Simulation summary

compound  symmetry  case  method  remark  result  observed
Cu₃Ni₂(110) surface  I4/mmm  7.0 Å thick film  PBEsol  doubtful  density of states within about 0.2 eV of the Fermi energy 1.009 states/eV per atom  -
SnGeSe₂  P4/mmm  -  LDA (VWN)  -  theoretical band-gap energy 0.00 eV  -
Zn₂SeTe  P4̄m2  neutral selenium vacancy defect, 32-atom simulation cell  PBEsol+D3(BJ)  -  theoretical largest gap near EF 1.676 eV; theoretical HOMO-LUMO gap 1.676 eV  undoped ZnSe0.5Te0.5 (alloy, F-43m): band gap = 2.12 eV
AlInAsSb(112̄0) surface  R3m  3.9 Å thick film  PET-MAD-S 1.6 (machine-learned potential)  -  surface energy per unit area 0.21 J m⁻²  -
MnP-type PdGe  Pnma  -  SevenNet-l3i5 (machine-learned potential)  -  formation energy per atom -0.45 eV/atom  -
BiKO₃  R3̄c  -  HSE06@PBE  doubtful: the step to a band edge, which was taken from another method's bands, may not hold here  theoretical band-gap energy 0.41 eV  BiKO3 (phase not stated): band gap = 2.04 eV
SnPbBr₂I₂  R3m  neutral iodine vacancy defect (next to 3 Sn), 24-atom supercell, referenced to the pure elements  MACE-MPA-0 (machine-learned potential)  doubtful: it includes the strain energy of another functional's geometry  defect formation energy 1.86 eV  -
AlGaB₂N₄  P3m1  -  PBE  -  aggregate shear-wave velocity VS 5.537 km s⁻¹; Debye temperature from elastic constants 896.2 K  -
AlGaInAs₃(100) surface  Imm2  4.1 Å thick film  PET-OMAD-S (machine-learned potential)  -  surface energy per unit area 0.56 J m⁻²  -
Al₄P₂AsSb  P4̄2m  -  PBE  -  a-axis lattice constant 5.738 angstrom; cell parameter along the c axis 5.747 angstrom  -
GaSrLi₃Te₄  P4̄3m  neutral gallium on the tellurium site, 36-atom simulation cell  PBEsol  -  theoretical HOMO-LUMO gap 0.000 eV  -
VTiCN(110) surface  P4/mmm  6.2 Å thick film  r2SCAN  -  average nearest-neighbor distance 2.031 angstrom; extent of the slab's atomic coordinates along the surface normal 4.333 angstrom; shortest interatomic distance d_min 1.934 angstrom  -
PbSnSeTe  R3m  (11-20) surface, 4.5 Å film  MACE-MPA-0 (machine-learned potential)  -  surface energy per unit area 0.14 J m⁻²  -
Hf3ZrCN3  Pmm2  neutral B interstitial, 32-atom cell  r2SCAN  -  density of states within about 0.4 eV of the Fermi energy 0.215 states/eV per atom  -
HgZnBiBr  P3m1  -  PBE+D3(BJ)  -  theoretical band-gap energy 0.00 eV  -
NbTaP₂  Pc  neutral tantalum on the niobium site, 32-atom supercell, referenced to the pure elements  PET-OMAD-S+D3(BJ) (machine-learned potential)  -  defect formation energy 0.11 eV  -
Ga₃TiO₆  R3  -  PBE  doubtful: it includes the strain energy of another functional's geometry  Ga₂O₃–Ti₂O₃ mixing energy (R3̄c endmembers as reference) 65.93 meV atom⁻¹  -
VTi₃C₂N₂  C2/m  -  PBE  -  theoretical band-gap energy 0.00 eV  -
epsilon-SnCu₃  Pmmn  -  r2SCAN  -  density of states within about 0.2 eV of the Fermi energy 0.254 states/eV per atom  -
Li3Bi  P63/mmc  Sb substituting for Bi, 1 in 6  HSE06@PBE  -  theoretical largest gap near EF 0.856 eV; theoretical HOMO-LUMO gap 0.856 eV  undoped Li3Bi (Fm-3m): band gap = 0.7 eV (thermal gap)
AgHF2  R-3m  -  PBE  -  a-axis lattice constant 3.847 angstrom; cell parameter along the c axis 14.04 angstrom; mass per unit volume 4.067 g/cm3; average nearest-neighbor distance 1.491 angstrom; shortest interatomic distance d_min 1.148 angstrom  -
zircon-type LuAsO₄  -  -  PBEsol  -  formation energy per atom -2.41 eV/atom  -
Ga₅InP₂As₄  P3m1  neutral gallium vacancy defect (site 2 of 5), 36-atom supercell, referenced to the pure elements  PBE  doubtful: it includes the strain energy of another functional's geometry  defect formation energy 2.76 eV  -
ZnMg₃O₄  Pm3̄m  substitutional silver impurity at the zinc site, site fraction 1/4  PBE  -  ΔE_sub 3.50 eV  -
InGaPAs  Cm  -  PBEsol  -  a-axis lattice constant 13.51 angstrom; b 4.064 angstrom; cell parameter along the c axis 11.55 angstrom; conventional unit-cell parameter β 115.3 degrees  -
NiRu(101̄0) surface  R3̄m  4.5 Å thick film  PW91  -  E_vac − EF 4.56 eV  -
SnSi₄Ge₁₁  Pm  -  PBEsol  -  cell volume per atom 22.7 Å^3/atom  -
Co2NiSi6  P-3m1  (11-20) surface, 5.6 Å film  r²SCAN+rVV10  -  density of states within about 0.2 eV of the Fermi energy 0.490 states/eV per atom  -
TaNbN2  P-6m2  -  LDA  -  a-axis lattice constant 2.917 angstrom; cell parameter along the c axis 5.701 angstrom; mass per unit volume 11.93 g/cm3; average nearest-neighbor distance 2.204 angstrom; shortest interatomic distance d_min 2.202 angstrom  -
β-Ge₃N₄  -  -  PBEsol  doubtful  formation energy per atom -0.21 eV/atom  Ge3N4 (phase not stated): formation enthalpy = -63 kJ/mol
MoWS₂Te₂  Cm  substitutional antimony impurity at the molybdenum site, site fraction 1/6  LDA  doubtful  cell spin magnetic moment 0.481 μB; maximum site-projected spin moment 0.115 μB  -
PtSnSe₄  Imma  -  PET-OMat-S (machine-learned potential)  -  formation energy per atom -0.39 eV/atom  -